Within r²SCAN with HSE06 band edges, a S vacancy in Zn3TeS2 (No. 9) (Wyck. 4a, frac. coords. 0.4 0.26 0.64) is found to have a (+2/0) charge transition level above the VBM of 1.20 eV, a (+2/0) charge transition level below the CBM of 1.38 eV, a (0/-2) charge transition level above the VBM of 1.95 eV and a (0/-2) charge transition level below the CBM of 0.63 eV. A vacancy–H defect pair (V_{Hf}–H_{i}) in ordered Hf0.5Zr0.5O2 (No. 7) (ordered alloy) was studied in r²SCAN (remark: v_Hf–H_i(-5) may not be converged), where its (-3/-5) charge transition level above the VBM equals 4.23 eV. Within HSE, a C–Li defect pair (C_{O}–Li_{i}) in alpha-quartz silica (remark: C_O–Li_i(+1) is lower with its parts further apart) is found to have a (+1/0) charge transition level above the VBM of 3.21 eV and a (+1/0) charge transition level below the CBM of 4.58 eV. Within r²SCAN+rVV10 with HSE06 band edges, F on Te's site in Al2TeSe2 (I41md) is found to have a (+1/0) charge transition level above the VBM of 1.54 eV, a (+1/0) charge transition level below the CBM of 1.74 eV, a (0/-1) charge transition level above the VBM of 1.94 eV, a (0/-1) charge transition level below the CBM of 1.35 eV, a (-1/-3) charge transition level above the VBM of 2.87 eV and a (-1/-3) charge transition level below the CBM of 0.41 eV.